Simulation summary

* Co2NiAl (P4/mmm), neutral Co-on-Ni antisite, 32-atom cell: DFT-LDA DOS within ~0.4 eV of EF 1.328 states/eV per atom, spin polarization around the Fermi energy -51.58 %, net spin magnetization integrated over the cell 21.86 μB, highest spin magnetic moment among all atomic sites 1.212 μB
* K2NaRhH6 (P-3m1, no. 164), Ba substituting for K, substituted fraction x = 1/12: mBEEF (remark: doubtful: it includes the strain energy of another functional's geometry) substitutional energy 0.16 eV
* In7GaAs8 (Cm, no. 8): HSE computed largest energy gap near the Fermi level 0.425 eV, computed ε(lowest unoccupied) − ε(highest occupied) 0.425 eV
* Pt9Zn2Sn (P4/mmm, no. 123), neutral C interstitial defect, supercell size: 24 atoms: SCAN+rVV10 DOS within ~0.4 eV of EF 0.461 states/eV per atom
* InAl2As2Sb (P3m1, no. 156), neutral Sb-site vacancy (next to 1 Al and 3 In), 48-atom supercell, referenced to the pure elements: r²SCAN ΔEf 1.03 eV
* WSb2S (C2/m, no. 12), (110) facet, 6.3 Å slab: r2SCAN+SOC ionisation energy 4.59 eV
* Pd2NiSe4 (Imma, no. 74), neutral Ni on the Se site (next to 2 Ni and 2 Pd), supercell size: 28 atoms: GGA-PBEsol DOS within ~0.4 eV of EF 0.564 states/eV per atom
* LaYCu2Si2 (P-3m1, no. 164): GGA-PBEsol bulk modulus B0 97 GPa